Formula  Symmetry  Case  Theory  Remark  Result
amorphous Al2O3 surface with OH at an areal density of 7.2 nm⁻²  -  surface Al atom (bonded to 4 O, and to Cl of the adsorbate; 1.5 Å below the adsorbate-free surface's top heavy atom) beside reacted HCl (split into Cl (on Al) and H (on O)), coverage 0.90 per nm²  HSE06 ΔSCF on r2SCAN+rVV10 geometries  its lab check passed, but had no case like this; one small patch, and a learned potential made the glass; the surface is metastable, as it has a lower form; other products may be lower  Al 2p3/2 BE shift from the substrate signal 0.75 eV
wurtzite GaN doped with 16.7% Gd on the cation sites  -  (0001) film at +3% biaxial strain, one quasi-random Ga40Gd8N48 cell  r²SCAN  the same calculation in r2SCAN+rVV10 missed its lab check  high-frequency dielectric constant perpendicular to the c axis 6.10; electronic dielectric constant along [0001] 6.04
C-doped m-ZrO2 (P21/c), 6.25 cat% C  -  stress-free, one quasi-random Zr30C2O64 cell  HSE06  not checked against measurements  shortest axis of the pseudocubic unit cell 5.170 angstrom; intermediate pseudocubic lattice parameter 5.176 angstrom; longest pseudocubic axis 5.328 angstrom
the gas-phase dissociative ionization e⁻ + ZnCl(O2CH) → ZnCl⁺ + O2CH + 2 e⁻  -  -  CCSD(T)//ωB97X-D3(BJ)  not checked against measurements  thermodynamic energy threshold E_thr at 0 K 13.61 eV
reaction of [Zn(H2O)6]²⁺ with C5H8NO2⁻ in water to give [Zn(C5H8NO2)(H2O)4]⁺ and 2 H2O  -  ligand, in any protonation state: L-prolinate  PBE0-D3(BJ)/SMD//B3LYP-D4 with 12 explicit outer waters  the same calculation in ωB97M-V/SMD missed its lab check; the method's mean absolute error on like measurements is 2.2 log units  lg K for complex formation at 25 °C 9.0
Ge (Fd-3m) with Si on 1.56% of the Ge sites (6.8×10²⁰ cm⁻³)  -  periodic array of neutral dopants, at the undoped r2SCAN lattice, no spin-orbit coupling, conduction band edge taken at L  LAK on r2SCAN geometries  not checked against measurements  CBM-referenced Gamma-valley energy of the dopant-free host 0.032 eV; doping-induced shift of the Γ valley relative to the conduction band edge 0.019 eV; energy separation of the Δ valley at 0.81 ΓX from the conduction band edge in the undoped material 0.301 eV; change in E_valley − E_c on doping for the conduction valley at k = 0.81 ΓX -0.012 eV
h-BN  -  C at the B position, at the measured lattice, charge 0, spin 1/2, about C3v symmetry  PBEsol on HSE06 geometries  -  integrated spin density summed over all B sites 0.35 electrons; integrated spin density summed over all C sites 0.47 electrons; integrated spin density summed over all N sites 0.18 electrons
the aqueous oxidation of the Ge-Si bond of Ge(OH)3-SiH3 (a cluster model of SiGe) by HO2⁻  -  3 further explicit waters, etchant at 1 mol/L, multistep oxidation  ωB97M-V/SMD//B3LYP-D4  this method missed its lab check  Gibbs energy of the third intermediate relative to the separated reactants (with the bond broken and nothing in its place, 25 °C) -43.5 kJ/mol; ΔG‡ of TS4 measured from the separated reactants at 25 °C (Si–O scission and H transfer) -39.1 kJ mol⁻¹; Gibbs energy of the fourth intermediate relative to the separated reactants (with the bond broken and nothing in its place, 25 °C) -77.1 kJ/mol; Gibbs energy of the fifth transition state relative to the separated reactants (Ge-O forms, O-O breaks and 2 H transfers, 25 °C) 3.1 kJ/mol; relative free energy of the product complex (PC) at 25 °C, with the sum of the isolated reactants set to zero -449.2 kJ mol⁻¹
HfO2  P42/nmc  interstitial Li, with the pure elements as reservoirs  rev-vdW-DF2 with HSE06 band edges  a lower state may be missing; not checked against measurements  defect formation energy at mid-gap -0.45 eV; equilibrium charge state for a mid-gap Fermi level 1 e
gas-phase reaction AlH(CH3)Br → AlH(CH3) + Br  -  -  CCSD(T)//PBE0-D3(BJ)  not checked against measurements  Δ_rH(298 K) 438.8 kJ mol⁻¹
the reaction SiCl* → Cl* + Si* on Si-terminated TaSi2(10-12)  -  -  rev-vdW-DF2  this method missed its lab check; DFT didn't follow the whole path  activation energy (E_a) relative to the adsorbed reactant state 0.69 eV
gaseous CoCp(CO)(N2)⁺  -  doublet, cation of: carbonyl(cyclopentadienyl)(dinitrogen)cobalt  ωB97X-D3(BJ)  -  Hirshfeld charge of the cobalt atom 0.22 e; Hirshfeld charge on the Cp ligand 0.39 e; Hirshfeld charge on the CO ligand 0.19 e; Hirshfeld charge on the dinitrogen ligand 0.19 e; spin population (Hirshfeld) of the cobalt atom 1.00; Hirshfeld spin population of the cyclopentadienyl (Cp) group -0.02
lanthanum-doped tetragonal Hf0.5Zr0.5O2 (space group P42/nmc) with La on 6.25% of its cation sites and compensating vacancies on 1.56% of its O sites  -  clamped to the polar phase's (111) plane at -1% biaxial strain, in its own lowest orientation, one quasi-random Hf15Zr15La2O63 cell  r2SCAN+rVV10  this method missed its lab check; the tetragonal cell is distorted, and is tetragonal only on average  orientationally averaged static dielectric constant, clamped cell 52.2; static permittivity normal to the film at fixed strain, with its fourfold axis at about 55° to the film's normal 43.6; minimum principal value of the static relative permittivity tensor at fixed strain 21.6; intermediate principal static dielectric constant at constant strain 43.1; largest principal static ε_r at constant strain 92.0
Si(111) terminated with 1 ML H (one per top Si atom) and carrying an extra 10.4 H/nm²  -  removal of one surface atom as SiH2(g), 1.15 nm² cell  HSE06//r2SCAN+rVV10  not checked against measurements; a rebuilt layer, which a real surface needn't reach; an upper bound  lowest-energy removal cost among the sites examined, any ligands taken off the surface 4.79 eV
AlP  F-43m, No. 216  three-layer twin on (111), both faces together, repeated every 57 Å  HSE06 on r2SCAN geometries  not checked against measurements  calculated energy gap E_g of the pristine crystal (no fault) 2.281 eV
dissociation of gas-phase NiCl(NH2)⁺ into Ni(NH2)⁺ and Cl  -  -  ωB97M-V//ωB97X-D3(BJ)  not checked against measurements; a ground state's spin is unsure; spin-contaminated  dissociation energy at 0 K 2.28 eV
amorphous InGaZnO_x (In/Ga/Zn molar ratio 2/1/1)  -  O atom (neighbours Ga at 1.84 Å (which has 4 O), Zn at 1.94 Å (3 O), In at 2.10 Å (6 O); 2.87 Å from the defect) at interstitial H (charge -1; as H on metal; nearest metals Zn at 1.6 Å, Zn at 1.7 Å, In at 2.6 Å, Ga at 2.9 Å and Zn at 3.2 Å)  HSE06 ΔSCF on r2SCAN geometries  not checked against measurements; a learned potential made the glass; usually not the lowest form at this charge; includes a lasting rearrangement of the glass; without the cell's charged background, about 0.2 eV higher per unit of positive charge  oxygen 1s core-level binding energy minus its mean value in the film without defects -0.17 eV
wurtzite AlN  -  Cl at the N position, charge +2, no free-carrier scattering, 1e20 defects/cm³  HSE06 (partly with r2SCAN force constants) + T-matrix and Boltzmann transport  the same calculation in r2SCAN missed its lab check on dopants that give free carriers; the defect's scattering is probably a little low  ⟨τ_ph-def⁻¹⟩ at 2 THz (IFC perturbation only) 0.19 ns⁻¹; ⟨τ_ph-def⁻¹⟩ at 3 THz (IFC perturbation only) 1.2 ns⁻¹; ⟨τ_ph-def⁻¹⟩ at 4 THz (IFC perturbation only) 6.0 ns⁻¹; ⟨τ_ph-def⁻¹⟩ at 6 THz (IFC perturbation only) 110 ns⁻¹; ⟨τ_ph-def⁻¹⟩ at 8 THz (IFC perturbation only) 130 ns⁻¹; ⟨τ_ph-def⁻¹⟩ at 12 THz (IFC perturbation only) 120 ns⁻¹
SiOC(CH3)(CHC(CH3)(O)) adsorbate on Ru(10-15)  -  -  rev-vdW-DF2  -  net Bader charge of the adsorbate -0.42 e; work function change upon adsorption at one adsorbate per 1.35 nm² -0.25 eV; maximum harmonic vibrational wavenumber of the adsorbate 3028 cm⁻¹
single O vacancy in the near-interface region of an amorphous Al2O3/(-201)-oriented β-Ga2O3 structure  -  0.7 Å into the amorphous Al2O3 from interface 2, at a site bonded to 2 Al + 2 Ga  HISS  one site in one model; a metastable level in HSE06; a lower structure may be missing; the same calculation in HSE06 missed its lab check  (+2/+1) charge-state transition level above the valence-band edge of β-Ga2O3 4.67 eV
L12 Al3Sc Σ5 (210)[001] STGB containing Mo substituted for Al  -  2.68 solute atoms per nm²  r²SCAN  -  minimum Mo-Al distance 2.70 angstrom; minimum Mo-Sc distance 2.92 angstrom; Δδ_n (normal expansion, relative to clean GB) -0.01 angstrom
tetragonal P4mm BaTiO3(001) ferroelectric capacitor with Ag(001) electrodes under short-circuit boundary conditions  -  17 cation planes thick, ending in TiO2, fcc Ag strained to fit the film, abrupt single-domain model, planes counted from the interface that the polarization points away from  r2SCAN+rVV10  not checked against measurements  electronic density of states D(E_F) in cation layer 7 0.22 per eV per cation; electronic density of states D(E_F) in cation layer 8 0.0039 per eV per cation; electronic density of states D(E_F) in cation layer 9 0.43 per eV per cation; electronic density of states D(E_F) in cation layer 10 0.0077 per eV per cation; electronic density of states D(E_F) in cation layer 11 0.83 per eV per cation; electronic density of states D(E_F) in cation layer 12 0.012 per eV per cation
2H-WS2:As (P63/mmc, 6.25% S-site substitution, [As] = 2.3×10²¹ cm⁻³)  -  bulk layered crystal, periodic array of neutral dopants, at the undoped r2SCAN+rVV10 lattice, no spin-orbit coupling  LAK on r2SCAN+rVV10 geometries  not checked against measurements  energy of the conduction valley at 0.25 of the way from K to H relative to the band edge (undoped host) 0.162 eV
gas-phase reaction Hf(nPr)(NMe2)3 → Hf(NMe2)3 + nPr  -  -  PBE0-D3(BJ)  -  reactant Hf-C distance to the leaving group 2.248 angstrom; total Wiberg-Mayer bond index to the leaving ligand 0.77; relaxed force constant of the breaking bond 170 N/m; net Bader charge on the leaving group in the reactant -0.60 e; vertical electronic dissociation energy (unrelaxed fragments) 358 kJ mol⁻¹